Calculated properties

crystal, space group, system, functional, remark, result
Lu2Ni2In, "P4/mbm, No. 127", after r2SCAN structural relaxation, r2SCAN + Boltzmann transport with a constant mean free path, "this method missed its lab check; the bands' parts of the mean Hall coefficient nearly cancel, so unequal scattering could change even its sign", Hall carrier density at 295 K from the absolute value of the average Hall coefficient 9.45 ×10²² cm⁻³; μH(295 K) per nm of mean free path 0.423 cm2/V·s
LuAu4, "I4/m, No. 87", after r2SCAN structural relaxation, PBEsol + Boltzmann transport with a constant mean free path, the same calculation in r2SCAN missed its lab check, Hall carrier density at 295 K from the absolute value of the average Hall coefficient 2.69 ×10²² cm⁻³; μH(295 K) per nm of mean free path 1.43 cm2/V·s
ZrGeTe, "P4/nmm, No. 129", after r2SCAN structural relaxation, r2SCAN + Boltzmann transport with a constant mean free path, this method missed its lab check; so anisotropic that a polycrystal's value can lie far from the mean, Hall carrier density at 295 K from the absolute value of the average Hall coefficient 0.491 ×10²² cm⁻³; μH(295 K) per nm of mean free path 4.06 cm2/V·s
CaPdPb, "P-62m, No. 189", after r2SCAN structural relaxation, HSE06 + Boltzmann transport with a constant mean free path, the same calculation in r2SCAN missed its lab check, Hall carrier density at 295 K from the absolute value of the average Hall coefficient 1.45 ×10²² cm⁻³; μH(295 K) per nm of mean free path 2.10 cm2/V·s
HfRh, "Pm-3m, No. 221", after r2SCAN structural relaxation, LAK + Boltzmann transport with a constant mean free path, the same calculation in r2SCAN missed its lab check; the lattice has imaginary phonons at 295 K in one or more functionals, Hall carrier density at 295 K from the absolute value of the average Hall coefficient 8.61 ×10²² cm⁻³; μH(295 K) per nm of mean free path 1.16 cm2/V·s
SrPd2Ge2, "I4/mmm, No. 139", after r2SCAN structural relaxation, LAK + Boltzmann transport with a constant mean free path, the same calculation in r2SCAN missed its lab check, Hall carrier density at 295 K from the absolute value of the average Hall coefficient 15.0 ×10²² cm⁻³; μH(295 K) per nm of mean free path 0.371 cm2/V·s
Bi2PdO4, "I4cm, No. 108", after r2SCAN structural relaxation, LAK + Boltzmann transport with a constant mean free path, "the same calculation in r2SCAN missed its lab check; it has a gap, or nearly one, in some functional, so may be no metal", Hall carrier density at 295 K from the absolute value of the average Hall coefficient 0.340 ×10²² cm⁻³; μH(295 K) per nm of mean free path 2.06 cm2/V·s
Re3N, "P-6m2, No. 187", after r2SCAN structural relaxation, r2SCAN + Boltzmann transport with a constant mean free path, this method missed its lab check, Hall carrier density at 295 K from the absolute value of the average Hall coefficient 12.8 ×10²² cm⁻³; μH(295 K) per nm of mean free path 0.573 cm2/V·s
Li3Al2, "R-3m, No. 166", after r2SCAN structural relaxation, r2SCAN + Boltzmann transport with a constant mean free path, this method missed its lab check, Hall carrier density at 295 K from the absolute value of the average Hall coefficient 1.63 ×10²² cm⁻³; μH(295 K) per nm of mean free path 2.26 cm2/V·s
LuNi, "Pnma, No. 62", "r²SCAN geometry, b < c < a setting", r2SCAN + Boltzmann transport with a constant mean free path, "this method missed its lab check; the bands' parts of the mean Hall coefficient nearly cancel, so unequal scattering could change even its sign; so anisotropic that a polycrystal's value can lie far from the mean", Hall carrier density at 295 K from the absolute value of the average Hall coefficient 12.7 ×10²² cm⁻³; μH(295 K) per nm of mean free path 0.355 cm2/V·s
LaIr2Ge2, "P4/nmm, No. 129", after r2SCAN structural relaxation, HSE06 + Boltzmann transport with a constant mean free path, the same calculation in r2SCAN missed its lab check; so anisotropic that a polycrystal's value can lie far from the mean, Hall carrier density at 295 K from the absolute value of the average Hall coefficient 1.49 ×10²² cm⁻³; μH(295 K) per nm of mean free path 2.54 cm2/V·s
δ-Ni5Ga3, -, "crystal structure from r2SCAN, cell edges c, a, b in order of increasing length", LAK + Boltzmann transport with a constant mean free path, the same calculation in r2SCAN missed its lab check, Hall carrier density at 295 K from the absolute value of the average Hall coefficient 2.80 ×10²² cm⁻³; μH(295 K) per nm of mean free path 1.69 cm2/V·s
LaPd2Ga, Pnma, "r2SCAN structure, axes c < b < a", r2SCAN + Boltzmann transport with a constant mean free path, "this method missed its lab check; the bands' parts of the mean Hall coefficient nearly cancel, so unequal scattering could change even its sign", Hall carrier density at 295 K from the absolute value of the average Hall coefficient 4.01 ×10²² cm⁻³; μH(295 K) per nm of mean free path 0.642 cm2/V·s
purple plague (AuAl2), -, after r2SCAN structural relaxation, r2SCAN + Boltzmann transport with a constant mean free path, this method missed its lab check, Hall carrier density at 295 K from the absolute value of the average Hall coefficient 3.19 ×10²² cm⁻³; μH(295 K) per nm of mean free path 1.92 cm2/V·s
CaNiN, "P4_2/mmc, No. 131", after r2SCAN structural relaxation, r2SCAN + Boltzmann transport with a constant mean free path, "this method missed its lab check; so anisotropic that a polycrystal's value can lie far from the mean; numerically unsure, as it hardly conducts in one direction", Hall carrier density at 295 K from the absolute value of the average Hall coefficient 3.04 ×10²² cm⁻³
LaTiGe3, P63/mmc, r2SCAN structure, LAK + Boltzmann transport with a constant mean free path, the same calculation in r2SCAN missed its lab check, Hall carrier density at 295 K from the absolute value of the average Hall coefficient 1.24 ×10²² cm⁻³; μH(295 K) per nm of mean free path 1.54 cm2/V·s